Si dangling bond (backed by three O) with added SH near the interface of SiO2 on Si(110), 4.3 Å deep in a-SiO2, measured from interface 2; HISS (remark: one site in one model; the site was built around H, so may be tight; a lower structure may be missing; not checked against measurements); passivation reaction energy (negative if exothermic) exchanging atoms with orthorhombic S8 and H2 molecules (Fermi level at mid-gap of Si): -2.12 eV; passivation reaction energy ΔEr (products minus reactants, H2S source, 1/2 H2 by-product, EF at mid-gap of Si): -1.63 eV
an O vacancy with added SH near the interface of amorphous SiO2 on amorphous InGaZnO4, 1.3 Å into the amorphous InGaZnO4 from interface 1; HSE06 (remark: one site in one model; a lower structure may be missing; the passivant doesn't stay bonded at the defect; includes a wider rearrangement of the stack; an unsure charge correction; not checked against measurements); passivation reaction energy (negative if exothermic) exchanging atoms with orthorhombic S8 and H2 molecules (Fermi level at mid-gap of amorphous InGaZnO4): -2.40 eV; DFT reaction energy of H2S passivation with 1/2 H2 by-product, EF at mid-gap in amorphous InGaZnO4 (negative values exothermic): -1.98 eV